Calculated properties

Compound	Symmetry	Case	Theory	Remark	Result
S-decorated O vacancy near the interface of amorphous Al<sub>2</sub>O<sub>3</sub> on amorphous In<sub>3</sub>GaZn<sub>2</sub>O<sub>8</sub>	-	0.4 Å from interface 1 on the amorphous In<sub>3</sub>GaZn<sub>2</sub>O<sub>8</sub> side	DFT (r2SCAN)	one site in one model; shallow levels aren't counted; the passivant doesn't stay bonded at the defect; includes a wider rearrangement of the stack; a more oxidized form may be more stable; its depth differs with its charge	stable charge state at the VBM of amorphous In<sub>3</sub>GaZn<sub>2</sub>O<sub>8</sub> 6 e
bilayer of CdI<sub>2</sub>-prototype ZnBr<sub>2</sub> with antiparallel layers sliding from the AbC AcB to the AbC BaC stacking	-	stacking written from the bottom layer up, anion sites capitalized	rev-vdW-DF2	the same calculation in r2SCAN+rVV10 missed its lab check; sensitive to the choice of valence shells	width of a shear stacking boundary according to the Frenkel-Kontorova model 3.09 nm
tetragonal ordered Ga<sub>0.5</sub>Al<sub>0.5</sub>Sb	P-4m2	chromium on the aluminum site, atomically ordered alloy	hybrid DFT (HSE06)	this method missed its lab check on levels	ZPL energy for electron capture by the 0 charge state 0.70 eV; lattice relaxation energy for electron capture by the 0 charge state 0.14 eV; mean energy of the phonons coupled to electron capture by a center of charge 0 17 meV; lower-bound Huang-Rhys factor for capture of an electron by the defect with charge 0 7.9; classical barrier height E<sub>b</sub> for radiationless electron capture at defect charge 0 0.59 eV; emission peak energy for radiative electron capture in charge state 0 0.57 eV
quartz (SiO<sub>2</sub>)	P3<sub>2</sub>21	magnesium–phosphorus complex (Mg<sub>Si</sub>–P<sub>Si</sub>), net magnetization 1 μB (q = -2), 0 μB (q = -3)	hybrid DFT (HSE06)	one charge is never the lowest (negative U); the pair isn't bound at some charges; an unsure charge correction	triple acceptor level (2-/3-) above E<sub>v</sub> 6.60 eV; triple acceptor level (2-/3-) below E<sub>c</sub> 1.22 eV
N<sub>2</sub>O* decomposition to N<sub>2</sub>* + O* over Rh(111) in the presence of coadsorbed ethylcyclopentadienyl (EtCp) at 1.9 nm⁻²	-	in-plane cell area 1.57 nm²	rev-vdW-DF2	this method missed its lab check on clean surfaces' barriers; no saddle was found on the path; the clean surface's cell may differ in width	adsorbate-induced change in the proposed pathway's maximum energy with respect to the clean surface (gas reference) -0.45 eV
AlAs (F-43m) with Sn on 6.25% of the Al sites (1.4×10²¹ cm⁻³)	-	periodic array of neutral dopants, at the undoped r2SCAN lattice, no spin-orbit coupling	DFT (r2SCAN)	not checked against measurements; one dopant per cell can't show mixed charge states	number of free electrons donated by each dopant atom 1
bare In<sub>0.5</sub>Ga<sub>0.5</sub>As(110) surface	-	N atom (in F2N; bonded to 2 F, and to As of the surface) of reacted NF3 (split into F2N (on As) and F (on Ga and In)), θ = 0.69 nm⁻²	HSE06 ΔSCF on r2SCAN+rVV10 geometries	not checked against measurements; the alloy is an ordered stand-in; other products may be lower; less sure, as electrons probably drifted into a level that the hole pulls down	N 1s binding energy shift relative to N bonded to 3 F in gas-phase NF<sub>3</sub> -7.59 eV
amorphous indium-zinc oxide (1:3 In:Zn)	-	O atom (bonded to 1 In and 3 Zn; 2.53 Å from the defect) at interstitial H (charge -1; as H on metal; nearest metals Zn at 1.6 Å, Zn at 1.7 Å, Zn at 2.0 Å, Zn at 2.6 Å and Zn at 3.4 Å)	DFT (r2SCAN)	not checked against measurements; a learned potential made the glass; usually not the lowest form at this charge; without the cell's charged background, about 0.2 eV higher per unit of positive charge; with the core hole its sign may differ	O 1s binding energy shift in the initial-state approximation, relative to the O mean in the pristine film -0.26 eV; O 1s BE shift (initial state only, same atom, defective minus pristine) -0.30 eV
OH-terminated m-ZrO<sub>2</sub>(001) (7.5 bridging OH nm⁻²)	-	surface O atom (bonded to 2 Zr, and to Al of the adsorbate; accepting an H bond from O; 0.2 Å below the adsorbate-free surface's top heavy atom) beside the adsorbed product of the step O-H* + AlEt3 → O-AlEt2* + C2H6, θ = 0.93 nm⁻²	HSE06 ΔSCF on r2SCAN+rVV10 geometries	its lab check passed, but had no case like this; the product may have lower forms	O 1s binding energy (referenced to the vacuum level of the adsorbate-free surface, calibrated to one measured line) 535.24 eV; XPS chemical shift of O 1s from the substrate component 0.19 eV
fluorinated β-Ga2O3(010), with 11.6 F per nm²	-	ligand transfer F* + TiCl4 → Cl* + TiFCl3, which hands Cl to a top Ga atom (originally bonded to 3 F and 2 O), 1.37 nm² cell	HSE06-D3(BJ)//r2SCAN+rVV10	r2SCAN+rVV10 missed its lab check on barriers; a higher saddle may lie on the way; a lower path may exist; a more strongly bound state lies off this path; the saddle may be that of another motion; the surface is metastable, as it has a lower form	overall activation barrier including product desorption (maximum energy increase from any state to a subsequent one) 1.22 eV
boron diffusion along the Σ=13 (510)[001] symmetric tilt boundary of body-centred cubic Mo	-	-	RPBE	the same calculation in r2SCAN missed its lab check	barrier to interstitial diffusion of B along [001] 2.60 eV; barrier to interstitial diffusion of B along [1-50] 3.50 eV
Ru(0001), with a full layer of H in fcc hollows	-	N atom (bonded to 2 H and C, and to Ru of the surface) of intact adsorbed MeNH2, coverage 0.99 per nm²	r2SCAN+rVV10	-	d(N–H) 1.02 Å; d(N–C) 1.47 Å; adsorbate–surface N–Ru bond length 2.39 Å; Δz above the uppermost heavy atom of the adsorbate-free surface 2.5 Å